First-principles data

| formula | symmetry | theory | result |
|---|---|---|---|
| Ti3TaN | Pm | r²SCAN | formation enthalpy -0.8 eV per atom |
| B2 InTe | - | r²SCAN | magnetic moment 0.0 μB/atom |